We ran PBE on YAg2 (I4/mmm, #139) and found that its volume per atom is 21.7 Å3/atom. We ran r²SCAN on MAX-phase Ti2GaN and found that its volume per atom is 12.9 Å3/atom.